{"compound": "Ca₂MnI₆", "space_group": "P3̄1m, no. 162", "method": "rVV10", "remark": "doubtful", "m_e* [mₑ]": 2.45}
{"compound": "ZrSn₂S₂Se₄", "space_group": "P3m1, no. 156", "method": "TASK", "m_e* [mₑ]": 0.52}
{"compound": "CsAgCaTe₂", "space_group": "I4̄m2, no. 119", "method": "mBEEF", "m_e* [mₑ]": 0.25}
{"compound": "Sc₂SnSe₄", "space_group": "C2/m, no. 12", "method": "r2SCAN", "m_e* [mₑ]": 0.39}
{"compound": "TeSnO4", "space_group": "P213", "method": "HSE06", "m_e* [mₑ]": 0.82}
{"compound": "Sr2SiO4", "space_group": "Fddd", "method": "AK13", "m_e* [mₑ]": 0.87}
{"compound": "MgBeZn₂Te₄", "space_group": "P3m1, no. 156", "method": "PBEsol", "m_e* [mₑ]": 0.13}
{"compound": "Cs2SnCd2Te4", "space_group": "C2/m", "method": "PBEsol", "remark": "doubtful", "m_e* [mₑ]": 0.33}
{"compound": "Rb₂SiH₆", "space_group": "Fm3̄m, no. 225", "method": "PBEsol", "m_e* [mₑ]": 0.43}
{"compound": "CsRb2NbSe3Te", "space_group": "Cm", "method": "PBEsol", "m_e* [mₑ]": 1.16}
{"compound": "AgRhS₂", "space_group": "R3m, no. 160", "method": "r2SCAN", "m_e* [mₑ]": 0.28}
{"compound": "Al₄AsSb₃", "space_group": "P3m1, no. 156", "method": "BEEF-vdW", "m_e* [mₑ]": 0.09}